Calculated properties

PET-OMat-S (machine-learned potential) gives Y2ScAg in P4mm a lowest ω$_{opt}$(Γ) (< 0 if imaginary) of 83.64 cm-1.
EAM (force field) gives AlCu$_{3}$ in P4/mmm a mean atomic volume of 13.3 Å3/atom.
DFT (PBEsol) predicts that PdTa in P4/nmm has a mean atomic volume of 16.1 Å3/atom.
SevenNet-l3i5 (machine-learned potential) gives AgYOS in R$\bar{3}$m a mean atomic volume of 17.8 Å3/atom.
DFT-LDA gives Ag$_{4}$CaBaS$_{4}$ in C2/m a calculated band-gap energy of 0.76 eV.
PBEsol on HSE06 bands+SOC predicts that GaAlP2 in P3m1 (+2% uniaxial strain along [11-20]) has an isotropic average of the electron mobility at T = 300 K of 334.4 cm² V⁻¹ s⁻¹, a μ$_{e}$ along the stress axis at 300 K of 583.5 cm² V⁻¹ s⁻¹, an average electron mobility perpendicular to the stress at 300 K of 209.9 cm² V⁻¹ s⁻¹, a 300 K hole mobility μ$_{p}$, avg. over crystal directions of 270.0 cm² V⁻¹ s⁻¹ and a mean hole mobility transverse to the applied stress at 300 K of 334.9 cm² V⁻¹ s⁻¹.
DFT (r2SCAN) predicts that PbTa$_{3}$ in Cmmm (remark: doubtful) has a DOS within ~0.4 eV of E$_{F}$ of 0.681 states/eV per atom and a highest zone-center phonon frequency of the computed cell of 185.5 cm-1.
mBJ predicts that TiSi4C5 in I-4m2 has a calculated smallest direct gap of 1.900 eV.